r2SCAN+rVV10 run on Hg10CuGdSe4S8(01-1) surface [P1] finished: surface formation energy = 0.44 J/m2
DFT-r2SCAN run on CdPt2Ti(101) surface [Pmmn] finished: surface formation energy = 1.67 J/m2
DFT-r2SCAN run on ordered Ba0.5Sr0.5MnO3(11-21) surface [P31m] finished: surface formation energy = 1.20 J/m2
r2SCAN+rVV10 run on SF8(2-1-19) surface [R-3] finished: surface formation energy = 0.07 J/m2
DFT-r2SCAN run on Sn6HgCa21Te28(11-23) surface [R-3] (remark: may be polar) finished: surface formation energy = 0.41 J/m2
DFT-r2SCAN run on RuMn4SiB2(105) surface [I4/mcm] finished: surface formation energy = 2.24 J/m2
DFT-r2SCAN run on Ta16Ca7TeO48(112) surface [I4/mmm] (remark: perhaps lowered by a distortion) finished: surface formation energy = 1.12 J/m2
r2SCAN+rVV10 run on Pd9Y3Sr2P7(12-31) surface [P-6] finished: surface formation energy = 1.28 J/m2
DFT-r2SCAN run on Al6Fe5Mn(100) surface [Cmmm] finished: surface formation energy = 1.91 J/m2
DFT-r2SCAN run on TaMg2La2Sr2SbO12(21-1) surface [P2_1] (remark: may be polar) finished: surface formation energy = 1.49 J/m2
DFT-r2SCAN run on Ti2CSe2 [P-3m1], (0001) surface finished: surface formation energy = 0.04 J/m2
r2SCAN+rVV10 run on NbNaTe2(111) surface [P2_1/m] finished: surface formation energy = 0.49 J/m2